Computed values

Within DFT-PBEsol, a single Al adatom at an A step (with a square microfacet), with Bi in every second site of its edge, of Al(111) (remark: the same calculation in r2SCAN+rVV10 missed its lab check on barriers; the adatom is metastable, as it's lower once it enters or rearranges the surface; the added element's arrangement is assumed) is found to have a terrace hopping barrier, upper terrace of 0.057 eV, a diffusion barrier for hopping along the lower step edge of 0.211 eV, a step-down diffusion barrier via the hopping mechanism, relative to the upper-edge site of 0.575 eV, a saddle-point energy for hopping down the step relative to the terrace-diffusion saddle point of 0.634 eV, an activation energy for step descent via the exchange mechanism, starting at the upper edge of 0.050 eV and an excess energy of the exchange-descent transition state over the terrace-diffusion transition state of 0.110 eV.
a single Ta adatom at a B step (with a triangular microfacet) of Os(0001) was studied in RPBE (remark: the same calculation in r2SCAN+rVV10 missed its lab check on barriers), where its terrace hopping barrier, upper terrace equals 0.598 eV, its diffusion barrier for hopping along the lower step edge equals 0.856 eV, its step-down diffusion barrier via the hopping mechanism, relative to the upper-edge site equals 1.054 eV, its saddle-point energy for hopping down the step relative to the terrace-diffusion saddle point equals 0.625 eV, its activation energy for step descent via the exchange mechanism, starting at the upper edge equals 1.071 eV and its excess energy of the exchange-descent transition state over the terrace-diffusion transition state equals 0.642 eV.
a single Ni adatom at a close-packed step of Nb(110) was studied in DFT-PBEsol (remark: the same calculation in r2SCAN+rVV10 missed its lab check on barriers), where its terrace hopping barrier, upper terrace equals 0.410 eV, its diffusion barrier for hopping along the lower step edge equals 0.442 eV, its step-down diffusion barrier via the hopping mechanism, relative to the upper-edge site equals 1.048 eV, its saddle-point energy for hopping down the step relative to the terrace-diffusion saddle point equals 0.737 eV, its activation energy for step descent via the exchange mechanism, starting at the upper edge equals 0.510 eV and its excess energy of the exchange-descent transition state over the terrace-diffusion transition state equals 0.199 eV.
Within r2SCAN+rVV10, a single Mg adatom at a square-microfacet (A-type) step on the Hf(0001) surface (remark: this method missed its lab check on barriers; the program warned about an electronic state; the slab's magnetism may be an artefact) is found to have a terrace hopping barrier, upper terrace of 0.160 eV, a saddle-point energy for hopping down the step relative to the terrace-diffusion saddle point of 0.678 eV and an excess energy of the exchange-descent transition state over the terrace-diffusion transition state of 1.238 eV.